{"formula": "amorphous InGaZnO4 (cooled at 270 K/ps)", "case": "11 O atoms (those within 4 Å of the defect) at interstitial H (charge -1; as H on metal; nearest metals Zn at 1.7 Å, In at 1.8 Å, Ga at 3.0 Å, Zn at 3.0 Å and Ga at 3.5 Å)", "xc": "r2SCAN", "remark": "not checked against measurements; a learned potential made the glass; usually not the lowest form at this charge; without the cell's charged background, about 0.2 eV higher per unit of positive charge", "mean initial-state O 1s binding-energy shift (relative to the same atoms without the defect) [eV]": -0.16}
{"formula": "AlN(10-10) with NH2 and H coadsorbed one per site on all first-layer Al and N atoms respectively", "case": "band of the symmetric N-H stretch of NH2 bonded to Al and Hf (one mode per cell) at the reacting site after the step N-H* + HfCl4 → N-HfCl3* + HCl, simulation cell of 0.9 nm²", "xc": "r2SCAN+rVV10", "remark": "noisy force constants; the product may have lower forms", "harmonic wavenumber [cm-1]": 3398, "anharmonic wavenumber (Morse estimate) [cm-1]": 3238, "harmonic wavenumber with D in place of H [cm-1]": 2458}
{"formula": "monoclinic ZrO2", "sg": "P21/c", "case": "vacancy of O, on the O site with 4 Zr neighbours at a mean 2.21 Å, net spin 1 μB at charge +1 and 0 μB at charge 0, in a metastable form at charge +1", "xc": "HSE06", "remark": "the host also self-traps holes; such energies were too low in their lab check", "vertical emission energy if radiative (hole capture at charge 0) [eV]": 2.79, "vertical photoionization energy (hole release from charge +1) [eV]": 4.58}
{"formula": "free pair of neutral palladium and mercury atoms", "case": "lowest electronic state found, head-on collision, vs. center-of-mass energy", "xc": "scalar-relativistic MP2", "remark": "not checked against measurements", "distance of closest approach (at 1 eV) [Å]": 2.084, "distance of closest approach (at 3 eV) [Å]": 1.961, "distance of closest approach (at 10 eV) [Å]": 1.761, "distance of closest approach (at 30 eV) [Å]": 1.533, "distance of closest approach (at 100 eV) [Å]": 1.257, "distance of closest approach (at 300 eV) [Å]": 0.999}
{"formula": "Cl substituting for Co at the Σ3 (112)[1-10] symmetric tilt grain boundary in fluorite CoSi2", "case": "areal solute density 2.89 atoms/nm²", "xc": "PBEsol + Landauer transport", "remark": "the same calculation in r2SCAN missed its lab check on pure metals' clean boundaries; the solute changed the boundary's structure; may not be converged", "specific resistance added to the clean boundary's [fΩ m²]": 0.59, "specific resistance [fΩ m²]": 2.20, "mean electron reflection probability [%]": 64.2, "Landauer conductance per area [×10¹⁵ S/m²]": 0.2925}
{"formula": "Si-I", "case": "iron in an interstitial position next to hydrogen in an interstitial position (Fe(i)–H(i)), charge 0, spin 3/2, about Cs symmetry, nucleus: Fe with 9 Si at 2.39 to 2.88 Å, part of the defect and with the most spin", "xc": "DD-PBE0 on HSE06 geometries", "remark": "transition-metal guests' couplings missed their lab check; the orbital term is left out, and may be large", "isotropic ⁵⁷Fe hyperfine coupling a [MHz]": -12.0, "axial ⁵⁷Fe hyperfine coupling b (A∥ = a + 2b) [MHz]": -2.34}
{"formula": "surface-hydroxylated m-HfO2(-111) (2.3 OH_t and 2.3 OH_br per nm²)", "case": "surface Hf atom (bonded to 6 O, and to Cl of the adsorbate; 1.6 Å below the adsorbate-free surface's top heavy atom; one of 2 alike) beside intact adsorbed HfCl4, at a coverage of 0.76/nm²", "xc": "PBEsol ΔSCF on r2SCAN+rVV10 geometries", "remark": "its lab check passed, but had no case like this; partly dissociated, with a bond stretched by over 18%; at best metastable, as a reacted form is lower; a bond of the surface opens; less sure for a transition metal in a compound", "core-level Hf 4f7/2 binding-energy shift (relative to the substrate's own line) [eV]": 0.16}
{"formula": "OH-terminated amorphous Al2O3 (7.2 OH nm⁻²)", "case": "Cl atom (in C3H7Cl2Si; bonded to Si; one of 2 alike) of reacted Si(nPr)Cl3 (split into C3H7Cl2Si (on O) and Cl (with no bond to the surface)), at a coverage of 0.90/nm²", "xc": "PBEsol ΔSCF on r2SCAN+rVV10 geometries", "remark": "not checked against measurements; one small patch, and a learned potential made the glass; the surface is metastable, as it has a lower form; other products may be lower", "core-level Cl 2p3/2 binding-energy shift (relative to Cl bonded to Si in gaseous Si(nPr)Cl3) [eV]": -0.93}
{"formula": "Al2O3 on As-terminated In0.5Ga0.5As(001)", "case": "O atom (bonded to 3 Al at 1.76 to 1.88 Å; 4.9 Å into the amorphous Al2O3 from the interface) in a stack", "xc": "HSE06", "remark": "one small model of the interface; the alloy is an ordered stand-in", "intrinsic-atomic-orbital (IAO) charge of O (ground state) [e]": -0.91}
{"formula": "the aqueous cleavage of the Si-O bond of Si(OH)F2-OSiH3 (a cluster model of SiO2) by HF with acetic acid", "case": "3 further explicit waters, etchant at 1 mol/L, its parts already together, associative path", "xc": "PBE0-D3(BJ)/SMD//B3LYP-D4", "remark": "this method missed its lab check", "Gibbs energy barrier at 25 °C (largest rise from the reactants or any minimum reached first) [kJ/mol]": 38.4, "log10 of the Eyring rate per bond in s⁻¹ (25 °C, 1 mol/L of preassociated etchant)": 6.1}
{"formula": "bare C54-TiSi2(001)", "case": "reaction MoCl5 → MoCl4* + Cl* at a full inhibitor layer of aniline (bound by aniline → C6H6N* + H*; 4.5 per nm²), less one molecule per cell,, 1.57 nm² cell", "xc": "rev-vdW-DF2//r2SCAN+rVV10", "remark": "not checked against measurements; from a constrained structure, not a true saddle; the inhibitors move aside, over an unknown barrier; the slab has a lower form", "transition-state energy (relative to the separated reactants) [eV]": -2.10, "activation barrier (from the adsorbed state) [eV]": -0.12, "shift of the transition-state energy by the inhibitor (inhibited less uninhibited surface, each at its best site) [eV]": 4.70}
{"formula": "Si–O bond cleavage in the low-k organosilicate cluster model Si(OSiH3)2(CH3)–OSiH3 by F⁻ with NH4⁺ in aqueous solution", "case": "3 extra explicit H2O, [preassociated etchant] = 1 M, associative mechanism", "xc": "PBE0-D3(BJ)/SMD//B3LYP-D4", "remark": "this method missed its lab check; the change with temperature is unreliable", "log10 of the Eyring rate per bond in s⁻¹ (80 °C, 1 mol/L of preassociated etchant)": -0.6}
{"formula": "amorphous indium gallium zinc oxide with an atomic ratio of In:Ga:Zn = 2:1:1", "case": "O atom (bonded to 2 In and 1 Ga; 3.11 Å from the defect) at interstitial H (charge +1; as a hydroxyl; nearest metals In at 2.5 Å, Ga at 2.7 Å, In at 2.7 Å, In at 2.8 Å and In at 3.1 Å)", "xc": "r2SCAN", "remark": "such values missed their lab check; a learned potential made the glass", "quadrupole coupling C_Q of ¹⁷O [MHz]": 4.29, "field-gradient asymmetry η": 0.41}
{"formula": "polar orthorhombic (Pca21) Hf0.5Zr0.5O2 with S on 6.25% of the anion sites", "case": "zero pressure, one Hf16Zr16O60S4 SQS", "xc": "r2SCAN+rVV10", "remark": "not checked against measurements", "mean optical permittivity": 5.32}
{"formula": "fluorinated silica glass (SiOF) at 7 at.% F (simulated as Si36F8O68)", "case": "reaction Si-O + NH3 → Si-NH2 + H-O of one molecule with one Si-O bond, scission of a representative 1.62 Å bond, with 4 O around the attacked silicon and 2 Si subtending 142° at the leaving oxygen", "xc": "rev-vdW-DF2 on r2SCAN+rVV10 geometries", "remark": "barely checked against measurements; the glass is a bond-switching model; probably about 0.2 eV too low, to judge by coupled cluster on molecules", "transition-state energy (relative to the free gas and the empty glass) [eV]": 1.37}
{"formula": "electron-impact dissociative attachment of C3F3 gas forming CFCCF and F⁻", "case": "parent molecule: trifluoropropargyl radical", "xc": "ωB97M-V//ωB97X-D3(BJ)", "remark": "not checked against measurements; a ground state's spin is unsure", "thermochemical threshold energy at 0 K [eV]": 1.29}